Computed values

We ran r²SCAN+rVV10 on rescaled r²SCAN geometries on interstitial I in TiSi2 (Cmcm) (I takes a site of Si and pushes that atom out, under 1 bar each of HI and H2, if no compound forms) (remark: not checked against measurements; the lowest interstitial has a host atom off its site, which may take a high barrier to reach; the small cell strains the interstitial, raising its energy) and found that its log10 of the solubility in I atoms per host atom (100 °C) is -122.7, its log10 of the solubility in I atoms per host atom (400 °C) is -70.5 and its log10 of the solubility in I atoms per host atom (800 °C) is -46.2. We ran r²SCAN+rVV10 on rescaled r²SCAN geometries on iodine in an interstitial position in tantalum(III) nitride (TaN) (P-62m) (I pushes one N aside and takes its lattice position, I2 atmosphere at 1 bar, barring compound formation) (remark: not checked against measurements; the small cell strains the interstitial, raising its energy) and found that its log10 of the solubility in I atoms per host atom (100 °C) is -176.7, its log10 of the solubility in I atoms per host atom (400 °C) is -100.3 and its log10 of the solubility in I atoms per host atom (800 °C) is -64.8.